Simulation summary

formula	system	functional	remark	common logarithm of the forward reaction rate coefficient (per second, from the adsorbed state) at 250 °C
OH-terminated amorphous HfO₂ (6.7 OH nm⁻²)	reaction O-H* + HfCpCl3 → O-HfCl3* + CpH (HfCpCl3 = trichloro(cyclopentadienyl)hafnium) at a full inhibitor layer of butanethiol (bound by BuSH + OH* → C4H9S* + H2O; 3.3 per nm²), surface cell area 1.19 nm², p = 10 Pa	transition-state theory on ωB97M-V//r2SCAN+rVV10	not checked against measurements; an unconfirmed saddle; one patch of a glass that a learned potential made; with estimated vibrations	-11.5